Crystal	Space group	System	Functional	Remark	log₁₀(N_vac/N_host) for a trapped He fraction of 0.5 at T = 100 °C	log₁₀(N_vac/N_host) for a trapped He fraction of 0.5 at T = 400 °C	log₁₀(N_vac/N_host) for a trapped He fraction of 0.5 at T = 800 °C
hexagonal tantalum mononitride (TaN)	P-6m2	bound He–vacancy pair, with the vacancy on the N site,	PBEsol on rescaled r²SCAN geometries	not checked against measurements	-23.1	-13.4	-8.9